Computed values

| Crystal | Space group | System | Functional | Result |
|---|---|---|---|---|
| Pd8PtSr3 | No. 12 | neutral strontium self-interstitial, calculated in a cell of 36 atoms | vdW-DF2 | density of states within about 0.4 eV of the Fermi level 0.577 states/eV per atom |
| Sn6InCu3Au2 | No. 148 | - | optPBE-vdW | density of states within about 0.4 eV of the Fermi level 0.389 states/eV per atom |
| Ga5CuO8 | No. 216 | neutral hydrogen interstitial, calculated in a cell of 28 atoms | BEEF-vdW | density of states within about 0.4 eV of the Fermi level 0.056 states/eV per atom; net spin moment of the cell 0.001 μB; largest spin moment on one atom 0.000 μB |
| Hf5Fe2Au | I4/mcm | Zr substituting for Hf (14-fold site), 1 in 20 | rev-vdW-DF2 | density of states within about 0.4 eV of the Fermi level 0.884 states/eV per atom |
| RhBa6Sb2 | No. 157 | neutral rhodium self-interstitial, calculated in a cell of 27 atoms | r²SCAN | density of states within about 0.4 eV of the Fermi level 0.645 states/eV per atom |
| Pd12NbSc3 | No. 123 | neutral vacant palladium site (site 3 of 5), calculated in a cell of 32 atoms | r²SCAN | density of states within about 0.4 eV of the Fermi level 0.344 states/eV per atom |
| Ga2ZnPt2 | No. 164 | copper incorporated on the zinc sublattice, 1-in-6 replacement | HSE06 | density of states within about 0.4 eV of the Fermi level 0.271 states/eV per atom |
| Al8NiZr2 | No. 123 | - | PBEsol | density of states within about 0.4 eV of the Fermi level 0.382 states/eV per atom |